DFT results

compound	case	functional	remark	result
Si(111) surface with each topmost Si atom bonded to one H atom	etch step (*Si)3Si• + Cl2(g) → (*Si)3SiCl + Cl(g) (the dangling bond taking Cl from Cl2), periodic slab with a lateral area of 1.15 nm²	r²SCAN+rVV10	without the halogen atom's spin-orbit coupling	ZPE(adsorbed reactant state) − ZPE(separated reactants) 0.01 eV
cobalt cluster (n = 6) on a monolayer WS2 support	lowest-energy flat-lying configuration	r²SCAN+rVV10	-	smallest Co-Co separation within the cluster 2.33 Å; nearest-neighbor distance to a surface S atom 2.20 Å; net Bader charge of the cluster 1.05 e; Σm_Hirshfeld over the cluster atoms (spin only) 12.0 Bohr magnetons; binding energy of the cluster to the surface, relative to the free cluster in the same frozen geometry (positive if bound) 4.37 eV
gas-phase ion-pair formation e⁻ + Cu(acac)2 → Cu(acac)⁺ + acac⁻ + e⁻	acac: acetylacetonato	r²SCAN-D4//ωB97X-D3(BJ)	not checked against measurements	thermodynamic threshold (T = 0 K) 8.01 eV
a-Si3N4 (4.3 NH2/nm², 4.3 NH/nm²) after the reaction N-H* + WCl5 → N-WCl4* + HCl	reaction WCl4* + H2 → WHCl3* + HCl, lateral cell area 1.16 nm², under 10 Pa of gas	transition-state theory on r²SCAN+rVV10	not checked against measurements; its edge-sharing tetrahedra may be unusually reactive; one patch of a glass that a learned potential made; the slab has a lower form	250 °C desorption rate constant of the gaseous product, as log10(k/s⁻¹) 11.0; base-10 logarithm of the reactive sticking coefficient, 250 °C -14.2
formation of HCl* and Al* from AlCl* and H* on Mo(110)	-	harmonic transition-state theory on optB88-vdW//rev-vdW-DF2	the same calculation in rev-vdW-DF2 missed its lab check on barriers; a lower path, on which other bonds change too, may exist; a much lower path may exist	base-10 logarithm of the per-site forward rate constant in s⁻¹ at 200 °C and unit coverages -20.3; base-10 logarithm of the per-site forward rate constant in s⁻¹ at 300 °C and unit coverages -14.2; base-10 logarithm of the per-site forward rate constant in s⁻¹ at 400 °C and unit coverages -9.8; 300 °C reverse rate constant per site at unit coverages, log10(k/s⁻¹) 4.0
Si(OH)3(CH3) + H2O2 reaction yielding Si(OH)3(OCH3) + H2O in water	1 M in pure H2O, no dissociation, no explicit solvent waters	ωB97M-V/C-PCM//B3LYP-D4	checked against only a few measurements	reaction Gibbs energy ΔrG at 25 °C -328.7 kJ/mol
a free-standing (-101) film of 8 cation layers cut from monoclinic (P21/c) ZrO2	with 3 H2O taken up on each face per 35 Å² cell	r²SCAN on r²SCAN+rVV10 geometries	the same calculation in r2SCAN+rVV10 missed its lab check	surface energy γ (mean of both faces, relative to the crystal and free H2O at 0 K) -0.3 J m-2; average adsorption energy E_ads per H2O molecule, referenced to the clean slab (negative if favourable) -1.317 eV
reaction Mo(N(CH3)2)(NH)* + H* → Mo(NH)* + HN(CH3)2* on Mo/N-terminated β-Mo2N(001)	-	harmonic transition-state theory on RPBE//rev-vdW-DF2	the program warned about an electronic state; the saddle is only one stage's, and another may be higher; a much lower path may exist; DFT didn't follow the whole path	300 °C reverse rate constant per site at unit coverages, log10(k/s⁻¹) 7.1